Simulation summary

Task: estimate the WC result for Rh₃AsP (space group I2₁2₁2₁) (remark: doubtful: it includes the strain energy of another functional's geometry).
Answer: mixing enthalpy with respect to P4̄m2 Rh₃P₂ and P4̄m2 Rh₃As₂ 0.249 meV atom⁻¹

Task: estimate the vdW-DF-cx result for ordered Rh₃As₀.₅P₁.₅ (space group Fmm2) (remark: doubtful: it includes the strain energy of another functional's geometry).
Answer: mixing enthalpy with respect to P4̄m2 Rh₃P₂ and P4̄m2 Rh₃As₂ -1.141 meV atom⁻¹